CaPt2Ga2 in P4/nmm
functional: r2SCAN meta-GGA
g(E_F): 0.43 per eV per atom

Sc2RuPt in No. 225
functional: r2SCAN meta-GGA
g(E_F): 0.23 per eV per atom

Sr8Rh5 in No. 221
functional: r2SCAN meta-GGA
n(Rh 4d) per atom summed over filled states: 9.1
occupied Rh 4d band center relative to the Fermi level: -1.49 eV

Cs3SbO3 in P213
functional: r2SCAN+rVV10
Sb–O nearest-neighbor distance: 1.94 angstrom
Cs–O nearest-neighbor distance: 2.86 angstrom

Y6RuSn2 in No. 189
functional: r2SCAN meta-GGA
DOS(E_F) (with SOC): 0.47 per eV per atom

Na4PmTb3Te8 in R-3m
functional: r2SCAN+rVV10
remark: 4f levels left out
energy above the ground-state hull: 1 meV atom⁻¹
mass per unit volume: 5.72 g/cc
energy of formation including the spin-orbit interaction: -1.561 eV/atom

RbKTiCl6 in No. 149
functional: r2SCAN+rVV10
electron eff. mass (ab plane): 34 m0
effective electron mass in the c direction: 8.0 m0

C22H22CuN8O4 in P-1
functional: r2SCAN+rVV10
n(N 2p) per atom summed over filled states: 3.7
DOS-weighted average of E − E_VBM over occupied N 2p states: -4.78 eV
n(H 1s) per atom summed over filled states: 0.6
DOS-weighted average of E − E_VBM over occupied H 1s states: -6.30 eV